Calculated properties

Formula	System	Method	Remark	Electronic contribution to the mean static polarizability [Å³]
gaseous MoCl4(OH)	name: tetrachloro(hydroxo)molybdenum	ωB97M-V without VV10//ωB97X-D3(BJ)	not checked against measurements	17.4